ωB97M-V//ωB97X-D3(BJ) run on gaseous LiH, name: lithium hydride (remark: more diffuse functions might bind the anion more) finished: Li 2s share of the extra electron's orbital in the relaxed anion = 58 %, H 1s share of the extra electron's orbital in the relaxed anion = 10 %, share of the extra electron's orbital in the relaxed anion that lies outside the free atoms' occupied shells = 32 %, root-mean-square radius of the extra electron's orbital in the relaxed anion = 3.6 Å
ωB97M-V//ωB97X-D3(BJ) run on gaseous LiCl, name: lithium chloride finished: Li 2s share of the extra electron's orbital in the relaxed anion = 74 %, share of the extra electron's orbital in the relaxed anion that lies outside the free atoms' occupied shells = 23 %, root-mean-square radius of the extra electron's orbital in the relaxed anion = 3.4 Å